Compound & Symmetry & Theory & Formation energy from the elements [eV atom⁻¹] \\
\hline
Y5ScCu6 & Immm & r2SCAN meta-GGA & -0.2 \\
Sc$_{6}$Cu$_{5}$Au & Cmmm & r2SCAN meta-GGA & -0.4 \\
Zr$_{6}$Rh$_{2}$N & P2$_{1}$/c & r2SCAN meta-GGA & -0.8 \\
barium chlorapatite (Ba$_{5}$(PO$_{4}$)$_{3}$Cl) & - & r2SCAN meta-GGA & -3.2 \\
Rh$_{5}$Zn$_{4}$Si & P4/mmm & r2SCAN meta-GGA & -0.6 \\
VHBrCl6 & P1 & r2SCAN+rVV10 & -0.9 \\
MgTe$_{2}$ & Pnnm & r2SCAN+rVV10 & -0.7 \\
Na$_{3}$Tm$_{2}$ScS$_{6}$ & C2/m & r2SCAN meta-GGA & -2.1 \\
MnNi$_{2}$RhN & P4/mmm & r2SCAN meta-GGA & -0.1 \\
NaSnBrCl2 & P21/m & r2SCAN+rVV10 & -1.4 \\
SrCuZn$_{2}$F$_{8}$ & Cmmm & r2SCAN+U & -2.8 \\
Sc$_{5}$Mg$_{2}$Cu$_{2}$Ag & P4/mbm & r2SCAN meta-GGA & -0.1 \\